Computed values

| Crystal | Space group | Case | Method | Shortest interatomic distance to N in the bulk crystal [Å] | Löwdin charge of N in the bulk [e] |
|---|---|---|---|---|---|
| molybdenum (Mo) | Im-3m | interstitial N at the ⟨100⟩ edge dislocation, b = ⟨100⟩, line direction ⟨011⟩, slip plane (011), defect spacing of 8.9 Å along the line | DFT (PBEsol) | 1.94 | -0.64 |